| compound | system | functional | remark | shortest bond from adsorbate S to surface Ir [Å] |
|---|---|---|---|---|
| H₂S on the bare iridium (111) surface | coverage 0.98 per nm², intact | RPBE | at best metastable, as a reacted form is lower in r2SCAN+rVV10 | 2.36 |